DFT results

We ran TASK on an O vacancy near the interface of amorphous SiO2 on β-Ga2O3(010) (3.7 Å into the β-Ga2O3 from interface 1, at a site bonded to 3 Ga) (remark: one site in one model; shallow levels aren't counted) and found that its stable charge with the Fermi level at the VBM of β-Ga2O3 is 2 e and its stable charge with the Fermi level at the CBM of β-Ga2O3 is 0.00 e.